According to HSE06, the La2CuSi2 (010) surface (C2/m, #12) (6.3 Å thick) has a workfunction of 3.28 eV.